DFT results

Calculations on Au2Bi in Fd-3m with DFT (r2SCAN) yield a density of 15.49 g/cm³, a cohesive energy of 3.02 eV/atom and a states at Fermi level of 0.21 per eV per atom. In experiments on it, the density is 15.891 g/cm³ (maldonite, Cu2Mg type, 298 K, X-ray density). With r²SCAN+D4, we obtain for AlOI in Pca2$_1$ a density of 4.12 g/cm³ and an energy above competing phases of 82 meV/atom. With r²SCAN+rVV10, we obtain for KTlTe2 in I-4 a density of 6.05 g/cm³, an energy above competing phases of 22 meV/atom and a cohesive energy of 2.71 eV/atom. Calculations on FeMnCsP$_2$ in Cmme with r²SCAN+rVV10 yield a density of 4.47 g/cm³, an energy above competing phases of -33 meV/atom and a cohesive energy of 3.87 eV/atom. Calculations on corundum-type Cr$_2$O$_3$ with r²SCAN+rVV10 yield a density of 5.28 g/cm³ and a cohesive energy of 5.70 eV/atom. Experimentally, Cr2O3 (R-3c) has a density of 5.22 g/cm³ (hexagonal, 298 K) and a cohesive energy of 2680.4 kJ/mol (298 K). With DFT (PBE), we obtain for VAg$_2$RbS$_4$ in I$\bar{4}$2m a density of 4.01 g/cm³, an energy above competing phases of 51 meV/atom and a cohesive energy of 3.58 eV/atom. With DFT (PBEsol), we obtain for AcLaF$_6$ in P2$_1$/m a density of 6.78 g/cm³. With DFT (r2SCAN), we obtain for L12 Al$_3$Lu a density of 5.91 g/cm³, an energy above competing phases of -42 meV/atom, a cohesive energy of 4.23 eV/atom and a states at Fermi level of 0.28 per eV per atom.